DFT results

Task: estimate the PET-OMat-S (machine-learned potential) result for Sn substituting for Al in Ca5Ag2Al (Fmmm) (1 in 4).
Answer: substitution energy E_sub -1.33 eV

Q: What does MACE-MPA-0 (machine-learned potential) give for Ba2Ir2S3O (Pm)?
A: The shear modulus (VRH average) is 16.89 GPa, the VRH Young's modulus is 45.67 GPa, the highest Gamma-point phonon wavenumber of the calculated cell is 403.6 cm^-1, the ν (Hill average) is 0.352, the speed of sound (longitudinal, polycrystalline) is 3.249 km s⁻¹ and the transverse elastic wave velocity in the polycrystal is 1.552 km s⁻¹.